DFT results

- AlInV$_{2}$O$_{8}$ (space group C2/m): SCAN (remark: doubtful: it includes the strain energy of another functional's geometry) heat of formation -2.60 eV atom⁻¹
- SnSi3 (space group Cm), on the lattice of GeSi3: HISS calculated energy band gap 0.81 eV